GeInSbSe4 (I-4m2) by PET-OMat-S (machine-learned potential) (remark: without LO-TO splitting) => ω_max(Γ) 145 cm⁻¹
CsTlCl₃ (Fm-3m) by HSE06@PBE => theoretical lowest direct band-gap energy E_dir 2.289 eV